HSE06-D3(BJ)//r2SCAN+rVV10 run on amorphous SiO₂ surface with 4.1 F atoms per nm², reaction SiMe3(NMe2) → SiMe3* + NMe2* (opening one of the surface's Si-O bonds; SiMe3(NMe2) = (dimethylamino)trimethylsilane), slab cell with a surface area of 1.45 nm² (remark: r2SCAN+rVV10 missed its lab check on barriers; an unconfirmed saddle; one patch of a glass that a learned potential made; the slab has a lower form) finished: activation energy from the adsorbed state = 1.14 eV, TS energy relative to separated reactants = 0.38 eV
HSE06 ΔSCF on r2SCAN+rVV10 geometries run on pristine p(2×2)-reconstructed Si(100) with buckled dimers, F atom (in F3Si; bonded to Si; one of 3 alike) of reacted SiF4 (split into F3Si (on Si) and F (on Si)), adsorption density 0.85 nm⁻² (remark: not checked against measurements; other products may be lower) finished: E_B(F 1s) − E_B(F 1s, F bonded to Si in SiF₄ gas) = -2.85 eV